Computed values

hexagonal B1 C1 Li1 in P6_3/mmc, No. 194
functional: G0W0 with the Wannier-Mott model (from r2SCAN)
remark: estimated for the indirect exciton, with the direct one at 2.05 eV, and with the binding by the Wannier-Mott model
computed optical gap by G0W0 and the Bethe-Salpeter equation: 1.71 eV